- CO on clean GaN(10$\bar{1}$0), coverage 1.01 per nm², intact: r2SCAN+rVV10 shortest C_ads–Ga_surf bond distance 2.00 angstrom, shortest C_ads–N_surf bond distance 1.38 angstrom, largest Δd(C-O) on adsorption 0.066 angstrom